Within DFT (r2SCAN), a Pd-for-In substitution in zinc-blende indium(III) phosphide (total magnetic moment 3 μB for q = 0 and 2 μB for q = -1) (remark: the spin is unsure; such values missed their lab check) is found to have a structural relaxation energy of the q = 0 state from the atomic positions of the q = -1 state of 0.14 eV, a HR factor, q = 0, starting at the q = -1 geometry of 10, an effective mode energy in charge state 0, one-dimensional 0/-1 configuration coordinate of 12 meV, a structural relaxation energy of the q = -1 state from the atomic positions of the q = 0 state of 0.15 eV, a HR factor, q = -1, starting at the q = 0 geometry of 10 and an effective mode energy in charge state -1, one-dimensional 0/-1 configuration coordinate of 12 meV.